compound & symmetry & theory & result \\
\hline
Na2LiTlF6 & P21/c & DFT (r2SCAN) & field gradient Vzz (Na) -0.77 ×10²¹ V/m²; field gradient's asymmetry (Na) 0.93; quadrupole coupling size (Na) 1.94 MHz; highest NQR line (Na) 1.10 MHz; field gradient Vzz (Li) 0.082 ×10²¹ V/m²; field gradient's asymmetry (Li) 0.13 \\
P₂S₃Sc₆Se & No. 12 & DFT (r2SCAN) & reflectance (450 nm) 24 %; reflectance (550 nm) 15 %; reflectance (633 nm) 18 %; reflectance (650 nm) 23 % \\
Cu₁₄GeMn & No. 38 & DFT (r2SCAN) & formation energy 0.01 eV/atom \\
AgCsTe₃Ti & No. 11 & r2SCAN+rVV10 & electrons per atom (filled shells, Te 5s) 1.8; band centre from the valence band top (filled shells, Te 5s) -11.29 eV; electrons per atom (filled shells, Te 5p) 4.7; band centre from the valence band top (filled shells, Te 5p) -2.68 eV \\
GaMnPSr & No. 129 & r2SCAN+rVV10 & plasma frequency 4.78 eV; rms Fermi velocity 6.44 ×10⁵ m/s; resistivity times mean free path 19.2 ×10⁻¹⁶ Ω m²; lowest plasma frequency 0.67 eV; highest plasma frequency 5.83 eV; resistivity times mean free path along best axis 13.3 ×10⁻¹⁶ Ω m² \\
F₆SrZr & No. 67 & DFT (r2SCAN) & mean Bader basin volume (Sr) 16.7 Å³; mean Bader basin volume (Zr) 9.2 Å³; mean Bader basin volume (F) 14.0 Å³ \\
N₃PTi & No. 2 & DFT (r2SCAN) & elastic constant (C24) 31.2 GPa; elastic constant (C25) 5.1 GPa; elastic constant (C26) 37.8 GPa; elastic constant (C34) -27.7 GPa; elastic constant (C35) 2.7 GPa; elastic constant (C36) 15.7 GPa \\
Co₂P & No. 225 & DFT (r2SCAN) & nearest neighbours (Co–P) 2.21 Å \\